Calculated properties

- amorphous oxide of Ga and Zn in the atomic ratio 5:1, Ga atom (bonded to 4 O; 2.46 Å from the defect) at interstitial H (charge -1; as a hydroxyl; nearest metals Ga at 2.5 Å, Ga at 2.8 Å, Ga at 2.8 Å, Ga at 2.8 Å and Zn at 3.2 Å): r²SCAN (remark: not checked against measurements; a learned potential made the glass; metals trap two of the electrons; without the cell's charged background, about 0.2 eV higher per unit of positive charge; with the core hole its sign may differ) Ga 1s XPS binding energy shift (initial-state approximation) referenced to the mean of all Ga sites in the defect-free film 0.03 eV, Ga 1s BE shift (initial state only, same atom, defective minus pristine) -0.07 eV
- amorphous oxide with a metal composition of In:Ga:Zn = 1:1:4, O atom (bonded to 2 Ga and 1 Zn; 2.69 Å from the defect) at an O vacancy (charge 0; the missing O was bonded to 2 Ga and 2 Zn; nearest metals Ga at 1.5 Å, Ga at 1.6 Å, Zn at 2.5 Å, Zn at 2.8 Å and Zn at 3.3 Å): HSE06 on r²SCAN geometries (remark: such values missed their lab check; a learned potential made the glass; includes a lasting rearrangement of the glass) ¹⁷O quadrupole coupling constant (C_Q) 6.02 MHz
- Ge at the [11̄0] Σ19 (116) symmetric tilt grain boundary in bcc Mo, one segregated atom for every 0.61 nm² of boundary: RPBE (remark: the same calculation in r2SCAN missed its lab check) segregation energy at the most stable site, relative to a substitutional site in bulk Mo (negative = favorable segregation) -1.26 eV
- amorphous HfO2 with 6.7 OH per nm², after adsorbing 6.7 HCl per nm², 1.20 nm² cell: r²SCAN+rVV10 (remark: a rebuilt layer, which a real surface needn't reach; one patch of a glass that a learned potential made) back-bond scission count per cell 5
- isolated Co adatom on Ta(110) whose top layer contains Bi at a fraction of 1/4: r²SCAN+rVV10 (remark: this method missed its lab check on metal adatoms; functionals disagree on its spin; the added element's arrangement is assumed; one such structure, met by chance) E_ads (free-atom reference) after it has entered or rearranged the surface -5.765 eV
- the gas-phase oxidative addition IrCl3 + CH4 → IrH(CH3)Cl3: ωB97M-V//ωB97X-D3(BJ) (remark: this method missed its lab check on transition metals' reaction enthalpies; a species has a lower, rearranged form; strong spin-orbit coupling is left out) heat of reaction ΔH at 298 K 13.9 kJ/mol, Gibbs free energy of the products relative to the reactants at 100 °C and 1 bar 68.3 kJ/mol, Gibbs free energy of the products relative to the reactants at 200 °C and 1 bar 82.6 kJ/mol, Gibbs free energy of the products relative to the reactants at 300 °C and 1 bar 96.5 kJ/mol, Gibbs free energy of the products relative to the reactants at 400 °C and 1 bar 110.1 kJ/mol
- amorphous Ga-Zn oxide (Ga:Zn = 1:1), Ga atom (bonded to 4 O; 3.26 Å from the defect) at an O vacancy holding one H (charge -1; as H on metal; the missing O was bonded to 2 Ga and 1 Zn; nearest metals Zn at 1.7 Å, Ga at 1.7 Å, Ga at 2.1 Å, Zn at 3.4 Å and Ga at 3.5 Å): r²SCAN (remark: such values missed their lab check; a learned potential made the glass; metals trap two of the electrons) C_Q (e²qQ/h) of ⁷¹Ga -17.5 MHz, asymmetry parameter η of the electric field gradient tensor 0.10
- adsorbate-free Co(0001), O atom (bonded to Mo, and to 3 Co of the surface) of intact adsorbed MoOCl4, coverage 1.19 × 10¹⁴ cm⁻²: PBEsol ΔSCF on r²SCAN+rVV10 geometries (remark: its lab check passed, but had no case like this; at best metastable, as a reacted form is lower) O 1s core-level binding energy relative to EF (calibrated against one experimental peak) 530.92 eV